Relaxed structures from a DFT study of these cases:
- the reaction La(OCH3)* + Cl* + CH3OH(g) → La(OCH3)2* + HCl(g) at a top La atom (originally bonded to 8 Cl) on LaCl3(10-10)
- the reaction La(OCH3)2* + Cl* → La vacancy + LaCl(OCH3)2(g) at a top La atom (originally bonded to 8 Cl) on LaCl3(10-10)
- the reaction La* + 3 Cl* → La vacancy + LaCl3(g) at a top La atom (originally bonded to 8 Cl) on LaCl3(10-10)
- the reaction La* + 3 Cl* + 2 CH3OH(g) → La vacancy + LaCl(OCH3)2(g) + 2 HCl(g) at a top La atom (originally bonded to 8 Cl) on LaCl3(10-10)
- the etch reaction LaCl3(s) + 2 CH3OH(g) → LaCl(OCH3)2(g) + 2 HCl(g) of bulk LaCl3 (P63/m)
- a top La atom (originally bonded to 8 Cl) carrying 1 OCH3 (the surface has 1 Cl fewer) on LaCl3(10-10)
- a top La atom (originally bonded to 8 Cl) carrying 2 OCH3 (the surface has 2 Cl fewer) on LaCl3(10-10)

They can include metastable forms and reference structures, such as a clean host or a free molecule. Learned potentials proposed many of the starting structures, and made any amorphous part.

A slab (2 C, 70 Cl, 6 H, 24 La and 2 O atoms), relaxed in r2SCAN+rVV10 with the first 24 atoms held:
104
Lattice="14.9225 0 0 7.4612 13.1115 0 0 0 32.5" pbc="T T F"
Cl 4.605 1.092 6.001
Cl 12.065 1.092 6
Cl 4.604 5.463 6
Cl 12.065 5.463 6
Cl 12.065 9.834 6
Cl 19.526 9.833 6.001
Cl 1.692 1.092 7.381
Cl 9.152 1.092 7.381
Cl 9.153 5.463 7.381
Cl 16.614 5.463 7.381
Cl 9.153 9.833 7.381
Cl 16.614 9.833 7.381
La 3.735 3.277 7.649
La 11.196 3.277 7.649
La 11.196 7.648 7.649
La 18.657 7.647 7.649
La 11.196 12.018 7.649
La 18.657 12.018 7.649
Cl 6.613 3.278 7.957
Cl 14.074 3.277 7.956
Cl 6.613 7.648 7.957
Cl 14.074 7.648 7.956
Cl 14.074 12.018 7.957
Cl 21.535 12.018 7.956
Cl 4.496 1.09 9.484
Cl 11.959 1.088 9.485
Cl 4.496 5.465 9.483
Cl 11.96 5.466 9.486
Cl 11.959 9.836 9.481
Cl 19.42 9.83 9.482
La 7.422 1.088 9.763
La 14.892 1.091 9.776
La 7.423 5.467 9.763
La 14.892 5.464 9.775
La 7.43 9.829 9.769
La 14.892 9.838 9.768
Cl 1.935 3.277 9.973
Cl 9.391 3.278 9.971
Cl 9.397 7.647 9.968
Cl 16.86 7.648 9.975
Cl 9.398 12.018 9.976
Cl 16.858 12.019 9.968
Cl 6.274 3.278 11.375
Cl 13.733 3.276 11.374
Cl 6.286 7.651 11.394
Cl 13.755 7.673 11.375
Cl 13.747 12.014 11.393
Cl 21.215 11.995 11.378
Cl 1.148 1.105 12.493
Cl 8.614 1.077 12.456
Cl 16.073 5.449 12.49
Cl 8.614 5.477 12.458
Cl 8.637 9.816 12.482
Cl 16.1 9.852 12.48
Cl 12.973 1.044 13.791
Cl 12.975 5.513 13.779
Cl 5.516 1.098 13.895
Cl 5.518 5.455 13.896
Cl 12.987 9.844 13.902
Cl 20.45 9.821 13.903
La 7.489 3.277 14.052
Cl 10.458 3.277 14.138
La 14.809 3.278 14.131
La 7.503 7.628 14.107
La 14.964 7.667 14.069
La 7.5 11.999 14.075
La 14.965 12.037 14.105
Cl 2.898 3.277 14.406
Cl 10.419 7.618 14.375
Cl 17.874 7.654 14.39
Cl 10.41 12.011 14.392
Cl 17.88 12.048 14.378
Cl 0.782 1.108 15.924
Cl 8.369 1.19 15.894
Cl 8.374 5.36 15.901
Cl 15.706 5.449 15.92
Cl 8.318 9.801 15.921
Cl 15.778 9.862 15.918
O 13.055 3.286 16.009
La 11.295 1.297 16.117
La 11.299 5.263 16.107
La 3.696 1.086 16.197
La 3.697 5.467 16.198
La 11.188 9.761 16.214
La 18.648 9.902 16.213
Cl 13.263 7.622 16.443
Cl 20.723 12.04 16.449
Cl 5.733 3.276 16.481
Cl 5.77 7.621 16.48
Cl 13.229 12.043 16.48
O 10.681 3.276 17.283
C 13.559 3.283 17.336
H 14.651 3.289 17.368
Cl 10.392 7.5 17.828
Cl 17.775 7.671 17.848
Cl 10.314 11.994 17.849
Cl 17.847 12.155 17.831
H 13.228 2.398 17.909
Cl 2.813 3.278 17.877
H 13.217 4.159 17.917
H 8.781 3.528 18.107
C 9.762 3.121 18.365
H 9.626 2.059 18.611
H 10.14 3.626 19.259

A slab (2 C, 70 Cl, 6 H, 24 La and 2 O atoms), relaxed in r2SCAN+rVV10 with the first 24 atoms held:
104
Lattice="14.9225 0 0 7.4612 13.1115 0 0 0 32.5" pbc="T T F"
Cl 4.605 1.092 6.001
Cl 12.065 1.092 6
Cl 4.604 5.463 6
Cl 12.065 5.463 6
Cl 12.065 9.834 6
Cl 19.526 9.833 6.001
Cl 1.692 1.092 7.381
Cl 9.152 1.092 7.381
Cl 9.153 5.463 7.381
Cl 16.614 5.463 7.381
Cl 9.153 9.833 7.381
Cl 16.614 9.833 7.381
La 3.735 3.277 7.649
La 11.196 3.277 7.649
La 11.196 7.648 7.649
La 18.657 7.647 7.649
La 11.196 12.018 7.649
La 18.657 12.018 7.649
Cl 6.613 3.278 7.957
Cl 14.074 3.277 7.956
Cl 6.613 7.648 7.957
Cl 14.074 7.648 7.956
Cl 14.074 12.018 7.957
Cl 21.535 12.018 7.956
Cl 4.496 1.09 9.484
Cl 11.96 1.088 9.486
Cl 4.496 5.465 9.484
Cl 11.96 5.466 9.486
Cl 11.959 9.836 9.481
Cl 19.42 9.83 9.482
La 7.422 1.088 9.763
La 14.892 1.091 9.776
La 7.423 5.467 9.763
La 14.892 5.464 9.776
La 7.431 9.829 9.769
La 14.892 9.838 9.768
Cl 1.935 3.277 9.972
Cl 9.392 3.278 9.971
Cl 9.397 7.647 9.968
Cl 16.859 7.649 9.975
Cl 9.398 12.018 9.976
Cl 16.858 12.019 9.968
Cl 6.274 3.277 11.375
Cl 13.734 3.276 11.374
Cl 6.286 7.651 11.393
Cl 13.756 7.673 11.376
Cl 13.748 12.015 11.393
Cl 21.216 11.995 11.377
Cl 1.149 1.105 12.492
Cl 8.615 1.078 12.456
Cl 16.074 5.449 12.49
Cl 8.615 5.477 12.457
Cl 8.638 9.815 12.481
Cl 16.101 9.852 12.48
Cl 12.975 1.043 13.79
Cl 12.978 5.513 13.78
Cl 5.517 1.099 13.895
Cl 5.519 5.455 13.896
Cl 12.989 9.844 13.903
Cl 20.451 9.822 13.904
La 7.49 3.277 14.051
Cl 10.46 3.278 14.137
La 14.81 3.278 14.132
La 7.504 7.629 14.106
La 14.966 7.667 14.07
La 7.502 12 14.074
La 14.966 12.037 14.106
Cl 2.898 3.277 14.406
Cl 10.42 7.618 14.374
Cl 17.876 7.655 14.39
Cl 10.413 12.011 14.391
Cl 17.88 12.048 14.379
Cl 0.785 1.107 15.923
Cl 8.371 1.192 15.895
Cl 8.375 5.362 15.899
Cl 15.707 5.449 15.921
Cl 8.319 9.802 15.92
Cl 15.78 9.862 15.919
O 13.058 3.283 16.008
La 11.298 1.3 16.117
La 11.298 5.266 16.105
La 3.698 1.087 16.197
La 3.698 5.468 16.198
La 11.189 9.762 16.213
La 18.65 9.905 16.214
Cl 13.264 7.623 16.443
Cl 20.725 12.041 16.448
Cl 5.735 3.278 16.482
Cl 5.77 7.622 16.479
Cl 13.231 12.043 16.48
O 10.68 3.279 17.28
C 13.563 3.273 17.335
H 14.655 3.291 17.366
Cl 10.391 7.5 17.828
Cl 17.775 7.671 17.849
Cl 10.315 11.994 17.849
Cl 17.848 12.158 17.831
H 13.245 2.376 17.899
Cl 2.815 3.276 17.876
H 13.211 4.138 17.925
H 8.769 3.516 18.083
C 9.759 3.144 18.362
H 9.65 2.091 18.652
H 10.116 3.695 19.237

A slab (2 C, 70 Cl, 6 H, 24 La and 2 O atoms), relaxed in r2SCAN+rVV10 with the first 24 atoms held:
104
Lattice="14.9225 0 0 7.4612 13.1115 0 0 0 32.5" pbc="T T F"
Cl 4.605 1.092 6.001
Cl 12.065 1.092 6
Cl 4.604 5.463 6
Cl 12.065 5.463 6
Cl 12.065 9.834 6
Cl 19.526 9.833 6.001
Cl 1.692 1.092 7.381
Cl 9.152 1.092 7.381
Cl 9.153 5.463 7.381
Cl 16.614 5.463 7.381
Cl 9.153 9.833 7.381
Cl 16.614 9.833 7.381
La 3.735 3.277 7.649
La 11.196 3.277 7.649
La 11.196 7.648 7.649
La 18.657 7.647 7.649
La 11.196 12.018 7.649
La 18.657 12.018 7.649
Cl 6.613 3.278 7.957
Cl 14.074 3.277 7.956
Cl 6.613 7.648 7.957
Cl 14.074 7.648 7.956
Cl 14.074 12.018 7.957
Cl 21.535 12.018 7.956
Cl 4.496 1.09 9.484
Cl 11.96 1.089 9.486
Cl 4.496 5.465 9.484
Cl 11.96 5.466 9.486
Cl 11.959 9.836 9.482
Cl 19.42 9.83 9.481
La 7.423 1.088 9.763
La 14.892 1.091 9.776
La 7.423 5.467 9.763
La 14.892 5.464 9.776
La 7.431 9.828 9.768
La 14.892 9.838 9.769
Cl 1.935 3.278 9.973
Cl 9.392 3.277 9.971
Cl 9.397 7.647 9.967
Cl 16.859 7.649 9.976
Cl 9.398 12.018 9.975
Cl 16.858 12.019 9.968
Cl 6.274 3.277 11.374
Cl 13.734 3.278 11.373
Cl 6.286 7.651 11.393
Cl 13.755 7.671 11.378
Cl 13.747 12.016 11.393
Cl 21.217 11.993 11.375
Cl 1.152 1.106 12.49
Cl 8.614 1.078 12.457
Cl 8.614 5.478 12.456
Cl 16.071 5.45 12.493
Cl 8.639 9.814 12.48
Cl 16.099 9.851 12.482
Cl 12.978 1.041 13.779
Cl 12.975 5.511 13.792
Cl 5.519 1.1 13.896
Cl 5.517 5.455 13.895
Cl 12.989 9.844 13.903
Cl 20.45 9.822 13.902
La 7.49 3.278 14.052
Cl 10.459 3.278 14.138
La 14.81 3.276 14.133
La 7.504 7.629 14.106
La 14.962 7.666 14.075
La 7.504 11.999 14.07
La 14.965 12.038 14.107
Cl 2.898 3.278 14.408
Cl 10.419 7.618 14.378
Cl 17.873 7.655 14.393
Cl 10.414 12.012 14.39
Cl 17.881 12.049 14.375
Cl 0.785 1.104 15.92
Cl 8.375 1.195 15.9
Cl 8.37 5.364 15.895
Cl 15.706 5.447 15.925
Cl 8.318 9.805 15.918
Cl 15.781 9.865 15.92
O 13.058 3.268 16.008
La 11.299 1.291 16.106
La 11.296 5.257 16.118
La 3.698 1.087 16.198
La 3.697 5.468 16.199
La 11.188 9.763 16.213
La 18.65 9.906 16.215
Cl 13.263 7.625 16.449
Cl 20.724 12.044 16.444
Cl 5.734 3.277 16.483
Cl 5.77 7.624 16.481
Cl 13.232 12.045 16.481
O 10.683 3.28 17.281
C 13.564 3.272 17.334
H 14.656 3.262 17.365
Cl 10.386 7.511 17.831
Cl 17.776 7.673 17.85
Cl 10.314 11.995 17.848
Cl 17.852 12.167 17.828
H 13.221 2.398 17.918
Cl 2.813 3.277 17.877
H 13.239 4.16 17.906
H 8.779 3.037 18.098
C 9.765 3.428 18.364
H 9.642 4.487 18.628
H 10.134 2.904 19.25

A slab (2 C, 70 Cl, 6 H, 24 La and 2 O atoms), relaxed in r2SCAN+rVV10 with the first 24 atoms held:
104
Lattice="14.9225 0 0 7.4612 13.1115 0 0 0 32.5" pbc="T T F"
Cl 4.605 1.092 6.001
Cl 12.065 1.092 6
Cl 4.604 5.463 6
Cl 12.065 5.463 6
Cl 12.065 9.834 6
Cl 19.526 9.833 6.001
Cl 1.692 1.092 7.381
Cl 9.152 1.092 7.381
Cl 9.153 5.463 7.381
Cl 16.614 5.463 7.381
Cl 9.153 9.833 7.381
Cl 16.614 9.833 7.381
La 3.735 3.277 7.649
La 11.196 3.277 7.649
La 11.196 7.648 7.649
La 18.657 7.647 7.649
La 11.196 12.018 7.649
La 18.657 12.018 7.649
Cl 6.613 3.278 7.957
Cl 14.074 3.277 7.956
Cl 6.613 7.648 7.957
Cl 14.074 7.648 7.956
Cl 14.074 12.018 7.957
Cl 21.535 12.018 7.956
Cl 4.495 1.092 9.485
Cl 11.961 1.092 9.489
Cl 4.497 5.468 9.484
Cl 11.961 5.459 9.486
Cl 11.959 9.828 9.484
Cl 19.422 9.837 9.486
La 7.42 1.092 9.755
La 14.894 1.092 9.773
La 7.425 5.471 9.768
La 14.893 5.462 9.774
La 7.431 9.834 9.776
La 14.886 9.826 9.767
Cl 1.941 3.279 9.968
Cl 9.389 3.281 9.968
Cl 9.397 7.648 9.968
Cl 16.859 7.648 9.967
Cl 9.402 12.015 9.969
Cl 16.85 12.017 9.967
Cl 6.271 3.287 11.377
Cl 13.772 3.275 11.393
Cl 13.753 7.635 11.395
Cl 6.29 7.662 11.398
Cl 13.732 12.009 11.375
Cl 21.232 12.02 11.395
Cl 8.605 1.092 12.44
Cl 1.218 1.091 12.472
Cl 8.622 5.476 12.466
Cl 16.123 5.474 12.478
Cl 8.656 9.822 12.483
Cl 16.087 9.822 12.462
Cl 5.528 1.091 13.88
Cl 13.048 1.094 13.896
Cl 13.026 5.432 13.908
Cl 5.534 5.48 13.895
Cl 12.994 9.816 13.891
Cl 20.484 9.866 13.923
La 7.497 3.277 14.047
La 14.959 12.017 14.046
La 15.009 3.278 14.089
La 7.508 7.649 14.111
La 14.975 7.648 14.104
La 7.543 12.019 14.095
Cl 10.44 3.238 14.208
Cl 17.902 12.06 14.217
Cl 3 3.302 14.39
Cl 10.427 7.589 14.397
Cl 17.89 7.709 14.403
Cl 10.458 11.993 14.392
Cl 0.908 1.095 15.909
Cl 8.317 1.088 15.906
Cl 8.325 5.377 15.916
Cl 15.808 5.481 15.923
Cl 8.347 9.814 15.928
Cl 15.781 9.913 15.906
La 3.752 1.092 16.209
La 11.18 1.101 16.175
La 11.189 5.262 16.193
La 3.747 5.537 16.213
La 11.209 9.76 16.212
La 18.647 10.048 16.216
Cl 13.32 3.243 16.5
Cl 5.791 3.275 16.468
Cl 13.262 7.634 16.476
Cl 5.801 7.657 16.485
Cl 13.251 12.019 16.467
Cl 20.785 12.065 16.507
O 10.53 3.185 17.268
O 17.999 12.104 17.283
Cl 2.905 3.309 17.867
Cl 10.36 7.503 17.859
Cl 17.815 7.784 17.864
Cl 10.365 11.984 17.866
H 8.56 3.276 17.958
H 16.068 12.274 18.057
C 9.581 3.128 18.324
C 17.067 11.926 18.34
H 16.973 10.864 18.615
H 9.615 2.153 18.832
H 9.794 3.888 19.085
H 17.393 12.457 19.241

A molecule (2 C, 1 Cl, 6 H, 1 La and 2 O atoms), relaxed in r2SCAN+rVV10:
12
pbc="F F F"
La -0.794 1.336 -0.044
Cl -1.837 2.566 2.067
O -1.66 -0.551 -0.451
C -2.14 -1.863 -0.56
H -2.676 -2.001 -1.506
H -1.318 -2.587 -0.529
H -2.831 -2.096 0.256
O 1.319 1.225 -0.012
C 2.696 1.033 0.16
H 2.908 0.03 0.547
H 3.109 1.764 0.864
H 3.225 1.144 -0.793
